Calculated properties

crystal; system; functional; remark; ΔE_B(Ru 3d5/2) relative to the substrate line [eV]
bare (110) face of RuAl; "surface Ru atom (bonded to 6 Al and 4 Ru, and to Cl and Al of the adsorbate; 0.1 Å above the adsorbate-free surface's top heavy atom; one of 2 alike) beside intact adsorbed AlCl3, adsorbate coverage of 1.00 per nm²"; RPBE ΔSCF on r²SCAN+rVV10 geometries; "its lab check passed, but had no case like this; at best metastable, as a reacted form is lower"; 0.12